ordered Mg0.5Zn0.5Se (space group P-4m2), Ni(Mg) center, ordered phase of the alloy | r2SCAN+rVV10 | Bader charge on Ni for defect charge state q = +1 0.73 e | Bader charge on Ni for defect charge state q = 0 0.73 e | Bader charge on Ni for defect charge state q = -1 0.45 e